Relaxed structures from a DFT study of interstitial Li at the Ga core of the 30° Shockley partial in GaP (F-43m)

They can include metastable forms and reference structures, such as a clean host or a free molecule. Learned potentials proposed many of the starting structures, and made any amorphous part.

The defect in the perfect supercell (Ga288LiP288, charge +1), relaxed in r2SCAN:
577
Lattice="20.0321 -18.8864 0 20.0321 18.8864 0 0 0 15.4207" pbc="T T T"
P 20.033 -16.526 0
Ga 22.259 -15.742 0
P 15.583 -13.373 0
P 22.255 -13.381 0
Ga 17.809 -12.589 0
Ga 24.48 -12.6 0
P 11.129 -10.23 0
P 17.807 -10.229 0
P 24.473 -10.239 0
Ga 26.698 -9.476 0
Ga 13.355 -9.443 0
Ga 20.032 -9.443 0
P 13.355 -7.083 0
P 20.029 -7.083 0
P 26.631 -7.109 0
Ga 8.905 -6.296 0
Ga 15.58 -6.296 0
Ga 22.251 -6.293 0
Ga 28.803 -6.34 -0.001
Li 31.157 -5.507 0.003
P 8.904 -3.936 0
P 15.58 -3.936 0
P 22.255 -3.934 0
P 28.941 -3.938 -0.001
P 35.619 -3.932 0
Ga 4.455 -3.148 0
Ga 11.13 -3.15 0
Ga 17.805 -3.148 0
Ga 24.476 -3.143 0
Ga 31.159 -3.007 -0.001
P 4.453 -0.788 0
P 11.129 -0.788 0
P 17.805 -0.788 0
P 24.48 -0.785 0
P 37.84 -0.785 0
P 31.16 -0.703 0
Ga 0.005 0.001 0
Ga 6.679 -0.002 0
Ga 13.355 -0.003 0
Ga 20.029 0 0
Ga 26.702 0.006 0
Ga 33.414 0.023 0
P 6.678 2.359 0
P 13.355 2.359 0
P 20.031 2.361 0
P 26.707 2.363 0
P 33.392 2.375 0
Ga 8.903 3.142 0
Ga 15.58 3.143 0
Ga 22.255 3.149 0
Ga 28.93 3.155 0
Ga 35.62 3.156 0
P 8.902 5.506 0
P 15.582 5.506 0
P 22.257 5.509 0
P 28.934 5.512 0
Ga 11.128 6.283 0
Ga 17.808 6.293 0
Ga 24.483 6.297 0
Ga 31.161 6.297 0
P 11.128 8.649 0
P 17.808 8.655 0
P 24.484 8.657 0
Ga 13.35 9.432 0
Ga 20.035 9.443 0
Ga 26.71 9.444 0
P 13.347 11.81 0
P 20.035 11.804 0
P 26.711 11.804 0
Ga 15.59 12.599 0
Ga 22.263 12.592 0
P 22.26 14.952 0
Ga 17.819 15.743 0
Ga 18.922 -15.738 1.928
P 18.919 -13.379 1.928
P 25.597 -13.379 1.928
Ga 14.469 -12.589 1.928
Ga 21.145 -12.593 1.928
P 14.468 -10.229 1.928
P 21.142 -10.232 1.928
P 27.822 -10.231 1.93
Ga 10.017 -9.443 1.928
Ga 16.694 -9.443 1.928
Ga 23.366 -9.447 1.931
P 10.017 -7.083 1.927
P 16.692 -7.083 1.928
P 23.357 -7.085 1.931
P 30.051 -7.077 1.921
Ga 12.242 -6.296 1.928
Ga 18.916 -6.296 1.928
P 5.566 -3.935 1.927
P 12.242 -3.936 1.927
P 18.918 -3.935 1.927
P 25.594 -3.931 1.926
P 32.27 -3.939 1.921
Ga 7.792 -3.149 1.928
Ga 14.467 -3.149 1.927
Ga 21.141 -3.146 1.928
Ga 27.817 -3.144 1.938
Ga 34.511 -3.144 1.923
P 1.115 -0.786 1.927
P 7.791 -0.788 1.927
P 14.467 -0.788 1.927
P 21.143 -0.786 1.927
P 27.819 -0.786 1.926
P 34.5 -0.785 1.93
Ga 3.342 0 1.927
Ga 10.017 -0.003 1.928
Ga 16.692 -0.002 1.927
Ga 23.366 0.003 1.928
Ga 36.732 0.003 1.929
P 3.34 2.36 1.927
P 10.016 2.359 1.928
P 16.693 2.359 1.927
P 23.369 2.362 1.927
P 30.045 2.376 1.931
P 36.726 2.362 1.928
Ga 5.566 3.145 1.928
Ga 12.242 3.142 1.928
Ga 18.918 3.147 1.927
Ga 25.593 3.15 1.928
Ga 32.275 3.154 1.931
P 12.242 5.506 1.928
P 18.919 5.508 1.927
P 25.596 5.51 1.927
P 32.274 5.512 1.928
Ga 7.79 6.289 1.929
Ga 14.468 6.289 1.926
Ga 21.145 6.295 1.927
Ga 27.82 6.298 1.928
P 14.47 8.655 1.925
P 21.146 8.656 1.927
P 27.822 8.658 1.928
Ga 10.017 9.432 1.924
Ga 16.699 9.44 1.927
Ga 23.373 9.444 1.927
P 16.695 11.803 1.925
P 23.373 11.804 1.927
Ga 18.926 12.593 1.926
Ga 25.599 12.591 1.927
P 18.922 14.953 1.928
Ga 21.151 15.74 1.928
Ga 25.57 -6.289 1.951
Ga 32.339 -6.341 2.038
Ga 30.033 0.023 1.951
P 20.034 -16.525 3.855
Ga 22.26 -15.74 3.855
P 15.581 -13.377 3.855
P 22.258 -13.379 3.855
Ga 17.807 -12.591 3.855
Ga 24.483 -12.594 3.856
P 11.129 -10.229 3.855
P 17.805 -10.231 3.855
P 24.482 -10.232 3.856
Ga 13.355 -9.443 3.855
Ga 20.03 -9.444 3.856
Ga 26.705 -9.447 3.858
P 13.355 -7.083 3.855
P 20.027 -7.084 3.857
P 26.709 -7.085 3.856
Ga 8.905 -6.296 3.855
Ga 15.58 -6.296 3.855
Ga 22.248 -6.294 3.86
Ga 28.928 -6.287 3.862
P 8.904 -3.936 3.855
P 15.58 -3.935 3.855
P 22.256 -3.934 3.855
P 28.931 -3.932 3.86
P 35.613 -3.931 3.855
Ga 4.455 -3.148 3.855
Ga 11.13 -3.15 3.855
Ga 17.805 -3.149 3.855
Ga 24.478 -3.143 3.858
Ga 31.151 -3.143 3.861
P 4.453 -0.787 3.855
P 11.129 -0.788 3.855
P 17.805 -0.788 3.855
P 24.48 -0.785 3.855
P 31.163 -0.785 3.856
P 37.841 -0.785 3.856
Ga 0.005 0.002 3.855
Ga 6.679 -0.002 3.855
Ga 13.355 -0.003 3.855
Ga 20.029 0 3.855
Ga 26.703 0.004 3.858
Ga 33.389 0.006 3.858
P 6.678 2.359 3.855
P 13.355 2.359 3.855
P 20.031 2.361 3.855
P 26.707 2.363 3.855
P 33.388 2.363 3.856
Ga 8.904 3.143 3.855
Ga 15.58 3.144 3.854
Ga 22.255 3.149 3.855
Ga 28.93 3.157 3.86
Ga 35.615 3.15 3.856
P 8.902 5.506 3.856
P 15.581 5.507 3.854
P 22.257 5.509 3.855
P 28.933 5.514 3.857
Ga 11.127 6.289 3.854
Ga 17.807 6.293 3.854
Ga 24.483 6.297 3.855
Ga 31.161 6.298 3.856
P 11.126 8.655 3.856
P 17.808 8.656 3.855
P 24.484 8.657 3.855
Ga 13.36 9.409 3.862
Ga 20.035 9.443 3.855
Ga 26.71 9.444 3.855
P 13.394 11.777 3.918
P 20.034 11.804 3.854
P 26.711 11.804 3.855
Ga 15.614 12.598 3.862
Ga 22.262 12.592 3.854
P 22.26 14.952 3.855
Ga 17.812 15.743 3.854
Ga 18.922 -15.738 5.783
P 18.92 -13.378 5.782
P 25.596 -13.379 5.783
Ga 14.468 -12.59 5.783
Ga 21.145 -12.592 5.783
P 14.467 -10.23 5.783
P 21.144 -10.231 5.783
P 27.821 -10.232 5.783
Ga 10.016 -9.443 5.783
Ga 16.693 -9.444 5.783
Ga 23.368 -9.444 5.784
P 10.016 -7.083 5.783
P 16.692 -7.083 5.784
P 23.369 -7.083 5.783
P 30.045 -7.084 5.783
Ga 12.242 -6.296 5.783
Ga 18.916 -6.296 5.784
Ga 25.591 -6.294 5.785
Ga 32.264 -6.288 5.806
P 5.566 -3.935 5.783
P 12.242 -3.936 5.783
P 18.918 -3.935 5.783
P 25.593 -3.934 5.783
P 32.275 -3.931 5.782
Ga 7.792 -3.149 5.783
Ga 14.467 -3.149 5.783
Ga 21.141 -3.146 5.783
Ga 27.813 -3.141 5.789
Ga 34.503 -3.142 5.785
P 1.115 -0.786 5.783
P 7.791 -0.788 5.783
P 14.467 -0.788 5.783
P 21.142 -0.786 5.783
P 27.82 -0.784 5.783
P 34.501 -0.784 5.783
Ga 3.342 0 5.783
Ga 10.017 -0.003 5.783
Ga 16.692 -0.002 5.782
Ga 23.366 0.003 5.784
Ga 30.044 0.004 5.785
Ga 36.729 0.004 5.783
P 3.34 2.36 5.783
P 10.016 2.359 5.783
P 16.693 2.359 5.782
P 23.368 2.362 5.783
P 30.048 2.363 5.782
P 36.727 2.363 5.783
Ga 5.566 3.145 5.783
Ga 12.241 3.144 5.782
Ga 18.918 3.147 5.782
Ga 25.593 3.15 5.783
Ga 32.274 3.151 5.784
P 12.241 5.507 5.782
P 18.919 5.508 5.782
P 25.595 5.51 5.783
P 32.274 5.51 5.783
Ga 7.789 6.291 5.784
Ga 14.47 6.284 5.785
Ga 21.145 6.295 5.782
Ga 27.82 6.299 5.784
P 14.474 8.646 5.79
P 21.146 8.656 5.782
P 27.822 8.658 5.784
Ga 10.012 9.439 5.785
Ga 16.699 9.44 5.783
Ga 23.372 9.444 5.782
P 16.705 11.803 5.79
P 23.373 11.804 5.781
Ga 18.931 12.593 5.785
Ga 25.599 12.592 5.782
P 18.921 14.953 5.783
Ga 21.149 15.74 5.782
P 20.034 -16.525 7.71
Ga 22.26 -15.739 7.71
P 15.581 -13.377 7.71
P 22.258 -13.379 7.71
Ga 17.807 -12.59 7.71
Ga 24.483 -12.593 7.71
P 11.129 -10.23 7.71
P 17.807 -10.23 7.71
P 24.482 -10.232 7.71
Ga 13.354 -9.443 7.71
Ga 20.031 -9.443 7.71
Ga 26.706 -9.446 7.71
P 13.354 -7.083 7.71
P 20.031 -7.083 7.71
P 26.706 -7.084 7.71
Ga 8.904 -6.296 7.71
Ga 15.578 -6.296 7.71
Ga 22.255 -6.295 7.71
Ga 28.927 -6.293 7.71
P 8.904 -3.935 7.71
P 15.58 -3.936 7.71
P 22.255 -3.934 7.71
P 28.934 -3.933 7.71
P 35.614 -3.932 7.71
Ga 4.454 -3.147 7.71
Ga 11.13 -3.149 7.71
Ga 17.805 -3.148 7.71
Ga 24.477 -3.145 7.71
Ga 31.156 -3.14 7.71
P 4.453 -0.787 7.71
P 11.129 -0.788 7.71
P 17.805 -0.787 7.71
P 24.481 -0.785 7.71
P 31.161 -0.783 7.71
P 37.84 -0.785 7.71
Ga 0.004 0.002 7.71
Ga 6.679 -0.002 7.71
Ga 13.354 -0.002 7.71
Ga 20.029 0.001 7.71
Ga 26.704 0.005 7.71
Ga 33.388 0.005 7.71
P 6.678 2.359 7.71
P 13.354 2.36 7.71
P 20.03 2.361 7.71
P 26.707 2.363 7.71
P 33.388 2.363 7.71
Ga 8.903 3.144 7.71
Ga 15.581 3.14 7.71
Ga 22.255 3.149 7.71
Ga 28.933 3.15 7.71
Ga 35.615 3.151 7.71
P 8.903 5.506 7.71
P 15.584 5.501 7.71
P 22.256 5.509 7.71
P 28.934 5.509 7.71
Ga 11.128 6.29 7.71
Ga 17.808 6.292 7.71
Ga 24.482 6.297 7.71
Ga 31.16 6.297 7.71
P 11.128 8.654 7.71
P 17.81 8.654 7.71
P 24.483 8.657 7.71
Ga 13.353 9.437 7.71
Ga 20.037 9.442 7.71
Ga 26.709 9.446 7.71
P 13.361 11.8 7.71
P 20.041 11.803 7.71
P 26.709 11.805 7.71
Ga 15.587 12.596 7.71
Ga 22.266 12.592 7.71
P 22.259 14.952 7.71
Ga 17.811 15.742 7.71
Ga 18.922 -15.738 9.638
P 18.92 -13.378 9.638
P 25.596 -13.38 9.637
Ga 14.468 -12.59 9.637
Ga 21.145 -12.592 9.637
P 14.468 -10.23 9.638
P 21.145 -10.231 9.637
P 27.821 -10.232 9.637
Ga 10.016 -9.443 9.637
Ga 16.693 -9.444 9.637
Ga 23.368 -9.444 9.637
P 10.016 -7.083 9.638
P 16.692 -7.083 9.637
P 23.369 -7.083 9.638
P 30.045 -7.084 9.638
Ga 12.242 -6.296 9.638
Ga 18.916 -6.296 9.636
Ga 25.592 -6.294 9.635
Ga 32.264 -6.288 9.615
P 5.566 -3.935 9.638
P 12.242 -3.936 9.638
P 18.918 -3.935 9.638
P 25.593 -3.934 9.637
P 32.275 -3.931 9.638
Ga 7.792 -3.149 9.638
Ga 14.467 -3.149 9.638
Ga 21.141 -3.146 9.637
Ga 27.813 -3.141 9.631
Ga 34.502 -3.142 9.636
P 1.115 -0.786 9.637
P 7.791 -0.788 9.638
P 14.467 -0.788 9.638
P 21.143 -0.786 9.638
P 27.82 -0.784 9.637
P 34.501 -0.784 9.637
Ga 3.342 0 9.638
Ga 10.017 -0.003 9.638
Ga 16.692 -0.002 9.639
Ga 23.366 0.003 9.637
Ga 30.045 0.004 9.635
Ga 36.729 0.004 9.637
P 3.34 2.36 9.638
P 10.016 2.359 9.638
P 16.693 2.359 9.639
P 23.368 2.362 9.638
P 30.047 2.363 9.638
P 36.727 2.363 9.638
Ga 5.566 3.145 9.637
Ga 12.241 3.144 9.638
Ga 18.918 3.147 9.638
Ga 25.593 3.15 9.637
Ga 32.273 3.151 9.637
P 12.241 5.507 9.638
P 18.919 5.508 9.638
P 25.595 5.51 9.638
P 32.274 5.51 9.638
Ga 7.789 6.291 9.637
Ga 14.47 6.284 9.635
Ga 21.145 6.295 9.638
Ga 27.82 6.299 9.636
P 14.474 8.646 9.631
P 21.146 8.656 9.639
P 27.822 8.658 9.637
Ga 10.012 9.439 9.635
Ga 16.699 9.44 9.637
Ga 23.372 9.444 9.638
P 16.706 11.802 9.631
P 23.373 11.804 9.639
Ga 18.931 12.593 9.635
Ga 25.599 12.592 9.639
P 18.921 14.953 9.638
Ga 21.149 15.74 9.638
P 13.395 11.777 11.503
P 20.034 -16.525 11.565
Ga 22.261 -15.739 11.565
P 15.581 -13.377 11.565
P 22.258 -13.379 11.565
Ga 17.807 -12.591 11.565
Ga 24.483 -12.594 11.565
P 11.129 -10.229 11.565
P 17.805 -10.231 11.565
P 24.482 -10.232 11.564
Ga 13.355 -9.443 11.565
Ga 20.03 -9.444 11.564
Ga 26.705 -9.447 11.562
P 13.355 -7.083 11.565
P 20.027 -7.084 11.564
P 26.709 -7.084 11.564
Ga 8.905 -6.296 11.566
Ga 15.58 -6.296 11.565
Ga 22.248 -6.294 11.56
Ga 28.928 -6.288 11.559
P 8.904 -3.936 11.565
P 15.58 -3.935 11.565
P 22.256 -3.934 11.565
P 28.93 -3.931 11.56
P 35.613 -3.931 11.565
Ga 4.455 -3.148 11.565
Ga 11.13 -3.15 11.565
Ga 17.805 -3.149 11.565
Ga 24.478 -3.143 11.562
Ga 31.15 -3.144 11.559
P 4.453 -0.787 11.565
P 11.129 -0.788 11.565
P 17.805 -0.788 11.566
P 24.48 -0.784 11.565
P 31.162 -0.785 11.564
P 37.841 -0.785 11.564
Ga 0.005 0.002 11.565
Ga 6.679 -0.002 11.565
Ga 13.355 -0.003 11.565
Ga 20.029 0 11.565
Ga 26.703 0.004 11.563
Ga 33.389 0.006 11.562
P 6.678 2.359 11.565
P 13.355 2.359 11.565
P 20.031 2.361 11.566
P 26.707 2.363 11.565
P 33.387 2.363 11.565
Ga 8.904 3.143 11.565
Ga 15.58 3.144 11.566
Ga 22.255 3.149 11.565
Ga 28.93 3.157 11.56
Ga 35.615 3.15 11.565
P 8.902 5.506 11.564
P 15.581 5.507 11.566
P 22.257 5.509 11.565
P 28.934 5.514 11.564
Ga 11.127 6.289 11.566
Ga 17.807 6.293 11.566
Ga 24.483 6.297 11.565
Ga 31.161 6.298 11.564
P 11.126 8.656 11.565
P 17.808 8.656 11.566
P 24.484 8.657 11.566
Ga 13.36 9.41 11.558
Ga 20.035 9.443 11.566
Ga 26.71 9.444 11.565
P 20.034 11.804 11.566
P 26.711 11.804 11.566
Ga 15.615 12.599 11.558
Ga 22.262 12.592 11.566
P 22.26 14.952 11.565
Ga 17.812 15.743 11.566
Ga 32.338 -6.34 13.382
Ga 18.922 -15.739 13.492
P 18.919 -13.379 13.493
P 25.597 -13.379 13.493
Ga 14.469 -12.588 13.492
Ga 21.145 -12.593 13.492
P 14.468 -10.229 13.493
P 21.142 -10.232 13.492
P 27.822 -10.231 13.491
Ga 10.017 -9.443 13.493
Ga 16.694 -9.443 13.493
Ga 23.366 -9.447 13.49
P 10.017 -7.083 13.493
P 16.692 -7.083 13.493
P 23.356 -7.085 13.489
P 30.051 -7.077 13.499
Ga 12.242 -6.296 13.493
Ga 18.916 -6.296 13.493
Ga 25.57 -6.289 13.47
P 5.566 -3.935 13.493
P 12.242 -3.936 13.493
P 18.918 -3.935 13.493
P 25.594 -3.932 13.494
P 32.269 -3.938 13.499
Ga 7.792 -3.149 13.493
Ga 14.467 -3.149 13.493
Ga 21.141 -3.146 13.492
Ga 27.817 -3.144 13.482
Ga 34.51 -3.144 13.497
P 1.115 -0.786 13.493
P 7.791 -0.788 13.493
P 14.467 -0.788 13.493
P 21.143 -0.786 13.493
P 27.818 -0.785 13.494
P 34.5 -0.786 13.491
Ga 3.342 0 13.493
Ga 10.017 -0.003 13.493
Ga 16.692 -0.002 13.493
Ga 23.366 0.003 13.492
Ga 30.033 0.024 13.47
Ga 36.731 0.002 13.492
P 3.34 2.36 13.493
P 10.016 2.359 13.493
P 16.693 2.359 13.493
P 23.369 2.362 13.493
P 30.045 2.376 13.489
P 36.726 2.361 13.493
Ga 5.566 3.145 13.493
Ga 12.242 3.143 13.493
Ga 18.918 3.147 13.493
Ga 25.593 3.15 13.492
Ga 32.276 3.154 13.49
P 12.242 5.506 13.492
P 18.919 5.508 13.493
P 25.596 5.51 13.493
P 32.274 5.512 13.492
Ga 7.791 6.289 13.492
Ga 14.468 6.289 13.495
Ga 21.145 6.295 13.493
Ga 27.821 6.298 13.493
P 14.47 8.655 13.495
P 21.146 8.656 13.493
P 27.822 8.658 13.493
Ga 10.017 9.432 13.497
Ga 16.698 9.44 13.493
Ga 23.372 9.444 13.493
P 16.695 11.803 13.495
P 23.373 11.804 13.493
Ga 18.926 12.593 13.495
Ga 25.599 12.591 13.493
P 18.922 14.953 13.492
Ga 21.151 15.74 13.492
